DD-r²SCAN predicts that the vacancy-nitrogen pair (V_O–N_O) in monoclinic Ga2O3 (O sites: CN = 4 to Ga, d_avg = 2.01 Å, and CN = 3 to Ga, d_avg = 1.87 Å, M = 1 μB (q = 0), 0 μB (q = -1), metastable at q = 0) (remark: one charge is never the lowest (negative U); the host also self-traps holes; from an extrapolated curve; such barriers missed their lab check, and real ones can be far lower) has a classical hole capture barrier at charge -1 from the configuration coordinate diagram of 0.93 eV.
r²SCAN+rVV10 predicts that a surface O atom (bonded to 3 Hf, and to B of the adsorbate; 1.1 Å below the adsorbate-free surface's top heavy atom) beside intact adsorbed BH3 on hydroxylated m-HfO2(-111) slab with 2.3 singly coordinated and 2.3 bridge-bonded OH groups per nm² of surface (0.76 nm⁻² coverage) has an O-Hf bond length (min) of 2.11 Å, a maximum bond distance r_max(O–Hf) of 2.31 Å and an O–B(ads) bond length of 1.50 Å.
r²SCAN predicts that (111) cleavage with Al replacing Cu atoms at the fracture plane in Cu (Fm-3m) (Al at the cleaved surface after relaxation, Al areal density 6.03 nm⁻², i.e. 1 per 3 in-plane primitive cells, uncharged cell, interlayer spacing 2.06 Å at the cut) has a partial charge on aluminum from Bader analysis of 1.36 e, a closest Al-Cu contact of 2.53 Å and an Al height above the topmost host atom of 0.12 Å.
HSE06 ΔSCF gives an added N atom (bonded to 1 Si at 1.70 Å, 2 Zn at 1.93 to 2.10 Å and 1 In at 2.12 Å; 0.3 Å into the amorphous InGaZnO4 from the interface) at an O vacancy with 2 N in place of 2 O beside it (charge +5; spin moment 1 μB; 1.4 Å into the amorphous InGaZnO4 from the interface) in a stack of amorphous SiO2 film on amorphous InGaZnO4 (remark: atoms' shifts narrowly missed their lab check; one small model of the interface; the mean of any spin-split line; includes a wider rearrangement of the stack; an unsure alignment; atoms move off their sites; the defect has rebonded away from its first site) a N 1s core level to amorphous InGaZnO4 VBM energy separation (calibrated to one measured peak) of 394.27 eV.
HSE06 on r²SCAN geometries gives an In atom (with a share of the trapped electrons; neighbours O at 2.09, 2.11, 2.40 and 2.40 Å; nearest metal In at 2.80 Å; 2.63 Å from the defect) at interstitial H (charge -1; as a hydroxyl; nearest metals In at 2.5 Å, In at 2.5 Å, In at 2.6 Å, In at 2.8 Å and Ga at 3.0 Å) in amorphous In-Ga-O with In:Ga = 1:1 (remark: such values missed their lab check, which had only other elements; a learned potential made the glass; metals trap two of the electrons, and in HSE06 such forms are almost never as stable as charge +1; includes a lasting rearrangement of the glass) a ¹¹⁵In quadrupole coupling C_Q (eQV_zz/h) of 375 MHz and a quadrupolar asymmetry parameter ηQ of 0.81.
binary-encounter-Bethe (BEB) theory on G0W0 levels//ωB97X-D3(BJ) predicts that gaseous ClCN (name: cyanogen chloride) (remark: not checked against measurements) has a total electron-impact ionization cross section at 15 eV of 0.393 Å², a total electron-impact ionization cross section at 20 eV of 1.70 Å², a total electron-impact ionization cross section at 30 eV of 3.76 Å², a total electron-impact ionization cross section at 50 eV of 5.63 Å², a total electron-impact ionization cross section at 70 eV of 6.12 Å² and a total electron-impact ionization cross section at 100 eV of 6.06 Å².
r²SCAN gives interstitial Na in amorphous HfO2 (EF at midgap) (remark: not checked against measurements; a learned potential made the glass) a q of the most stable charge state of 1 e.
HSE06 + transition-state theory with a kT/h prefactor gives an O vacancy near the interface of SiO2 deposited on the polar faces of Al0.25Ga0.75N (1.4 Å into the amorphous SiO2 from interface 1, the metal face, (0001), of Al0.25Ga0.75N against SiO2, total charge +1, reaction: H in the O vacancy → the vacancy + H on a nearby anion) (remark: one path at one site in one model; not checked against measurements) an order of magnitude, log10(k/s⁻¹), of the forward rate with zero-point vibrational energy correction at 125 °C of -23.9 and an order of magnitude, log10(k/s⁻¹), of the forward rate with zero-point vibrational energy correction at 400 °C of -8.7.